Simulation summary

Within r2SCAN+rVV10, the band of the As-H stretch of AsH2 bonded to Si (the higher in wavenumber of 2 such; one mode per cell) at the reacting site after the step AsH3(g) → AsH2* + H* (at the two atoms of one dimer (bare Si and bare Sn)) on clean, 2×1-reconstructed (001) face of silicon (slab model with a cell area of 2.4 nm²) (remark: the product may have lower forms) is found to have a ν̃_harm of 2148 cm⁻¹, an anharmonic wavenumber estimated from a Morse potential of 2069 cm⁻¹ and a harmonic wavenumber with deuterium substituted for hydrogen of 1529 cm⁻¹.